At the MACE-MPA-0 (machine-learned potential) level, AlCuAuZr (F4̄3m, no. 216) shows a softest optical mode frequency at q = 0 (negative if unstable) of 96.55 cm⁻¹.

At the DFT-LDA level, Ag2MnPbTe4 (I-42m) shows a magnetic moment per atom of 0.48 Bohr magnetons per atom.

According to HSE03, BiRhMn (F4̄3m, no. 216) has an average DOS within approximately ±0.4 eV of the Fermi level of 0.562 states/eV per atom, a spin polarisation near the Fermi level of -5.36 % and a largest local spin magnetic moment μ_spin of 4.430 μ_B.

At the r2SCAN+SOC level, InHf₂C (R3m, no. 160) shows an average DOS within approximately ±0.2 eV of the Fermi level of 0.221 states/eV per atom and a mean carrier speed at the Fermi energy of 6.647 10⁵ m/s.